Simulation summary

diamond cubic Si [Fd-3m], (111) surface, 9.4 Å film, hydrogen-capped; r²SCAN; ionization potential (IP) 4.96 eV
CaCdAsBr [No. 187], (112̄0) slab, film thickness 9.6 Å; GGA-PBEsol; ionization potential (IP) 4.54 eV
In₂AlAs₂Sb [No. 156], (112̄0) slab, film thickness 4.3 Å; GGA-PBEsol; ionization potential (IP) 5.20 eV
ordered Sc₀.₆Ga₀.₄N [No. 12], (001) slab, film thickness 19.7 Å; GGA-PBE; ionization potential (IP) 5.09 eV
AgCuS [No. 63], (100) slab, film thickness 3.9 Å; LDA; ionization potential (IP) 5.63 eV
ordered Sn₀.₅Ge₀.₅ [No. 156], (112̄0) slab, hydrogen-terminated film, 8.6 Å thick; GGA-PBE; ionization potential (IP) 4.45 eV
ordered Sn₃Mg₀.₅Zn₀.₅O₄, ultrathin sheet; GGA-PBEsol (remark: doubtful); ionization potential (IP) 4.90 eV
ordered WS₁.₅Se₀.₅ [No. 8], ultrathin sheet, 1 monolayer; optB88-vdW (remark: doubtful); ionization potential (IP) 5.41 eV
ordered In₀.₅Ga₀.₅P₀.₅As₀.₅ [No. 156], (112̄0) slab, film thickness 4.1 Å; PW91; ionization potential (IP) 5.46 eV
zinc-blende GaN [No. 216], (110) slab, film thickness 9.5 Å; r²SCAN; ionization potential (IP) 6.07 eV; vs measured: GaN (P63mc): ionisation energy 7.5 eV (p-type; sum of electron affinity and band gap)
Ir₂SbAsS₂ [No. 4], (001) slab, film thickness 11.8 Å; LDA; ionization potential (IP) 5.18 eV
Li₂SnF₆ [No. 162], (101̄0) slab, film thickness 17.5 Å; GGA-PBE; ionization potential (IP) 8.86 eV
InAs, thin film exposing the (101̄0) face, ~8 Å thick, outermost As replaced by N; HSE06@PBE; ionization potential (IP) 5.13 eV
rutile GeO₂ [No. 136], (110) slab, film thickness 6.3 Å; GGA-PBEsol; ionization potential (IP) 8.07 eV
Ag₄WO₄ [No. 139], (110) slab, film thickness 9.9 Å; GGA-PBE; ionization potential (IP) 4.78 eV
Ca₂Y₂CAs₂ [No. 187], (112̄0) slab, film thickness 4.2 Å; LDA; ionization potential (IP) 3.18 eV